Calculated properties

ZnGa₂Po₂Te₂ (C2, No. 5) | PET-MAD-S 1.6 (machine-learned potential) | Hill shear modulus 19.71 GPa | Young's modulus (Voigt–Reuss–Hill average) 49.34 GPa | Γ-point frequency of the computational cell's topmost phonon branch 212.1 cm-1 | ΔH_mix relative to ZnGa₂Po₄ (Fmm2) and ZnGa₂Te₄ (Fmm2) 10.40 meV/atom | Poisson's ratio (Voigt–Reuss–Hill average) 0.252 | longitudinal wave velocity of the polycrystalline aggregate 3.009 km s⁻¹
Li₃NbO₄ (I4̄3m, No. 217) | HSE (remark: doubtful: it includes the strain energy of another functional's geometry) | heat of formation -2.55 eV per atom